DFT results

Compound; Case; Theory; Remark; Result
gas-phase dissociation Zr(MeCp)2Me(OMe)⁺ → Zr(MeCp)Me(OMe) + MeCp⁺; -; ωB97M-V//ωB97X-D3(BJ); "not checked against measurements; a ground state's spin is unsure"; dissociation energy at 0 K 4.56 eV
amorphous In-Ga-Zn oxide (In:Ga:Zn = 1:4:1); "O atom (bonded to 2 Ga and 1 Zn; 3.27 Å from the defect) at interstitial H (charge -1; as a hydroxyl; nearest metals Ga at 2.4 Å, In at 2.4 Å, Ga at 2.6 Å, Ga at 2.7 Å and Ga at 3.3 Å)"; DFT-r2SCAN; "such values missed their lab check; a learned potential made the glass; metals trap two of the electrons, and in HSE06 such forms are almost never as stable as charge +1; includes a lasting rearrangement of the glass"; "C_Q(¹⁷O) 6.25 MHz; electric-field-gradient (EFG) asymmetry η 0.22"